DFT-PBEsol gives LiMgP (P6_3mc) an elastic modulus C13 of 25.34 GPa, an elastic modulus C33 of 62.89 GPa, an elastic modulus C44 of 28.08 GPa, a Poisson's ratio νH in the Hill approximation of 0.245, an aggregate compressional wave velocity VP of 6.773 km/s and a polycrystalline shear wave velocity of 3.934 km/s.
DFT-HSE06 gives WNb2Al (P4/mmm) an elastic modulus C13 of 144.4 GPa, an elastic modulus C33 of 291.7 GPa, an elastic modulus C44 of 101.5 GPa, a Poisson's ratio νH in the Hill approximation of 0.308, an aggregate compressional wave velocity VP of 5.628 km/s and a polycrystalline shear wave velocity of 2.965 km/s.
DFT-PBEsol predicts that BaLa2Ag (P4mm) has an elastic modulus C13 of 18.11 GPa, an elastic modulus C33 of 36.82 GPa, an elastic modulus C44 of 17.39 GPa, a ħω_p (directional average) of 3.375 eV, an ωp (basal plane) of 3.337 eV and an intraband plasma energy for polarisation parallel to the c axis of 3.449 eV.
rVV10 predicts that ZrHf2S2Se4 (P3m1) has an elastic modulus C13 of 11.36 GPa, an elastic modulus C33 of 43.06 GPa, an elastic modulus C44 of 10.61 GPa and a Poisson's ratio νH in the Hill approximation of 0.238.